First-principles data

BaHf<sub>2</sub>O<sub>6</sub>Sr [P4/mmm, tetragonal], P4/mmm ordering, 67% unlike pairs by DFT (PBE) (remark: doubtful: it includes the strain energy of another functional's geometry) -> energy relative to the P4/mmm ordering with 33% unlike pairs 2.391 meV atom⁻¹
Ba<sub>2</sub>FeNbO<sub>6</sub> [I4/mmm, tetragonal] by SevenNet-l3i5 (machine-learned potential) -> energy relative to the P4/mmm ordering with 33% unlike pairs -29.72 meV atom⁻¹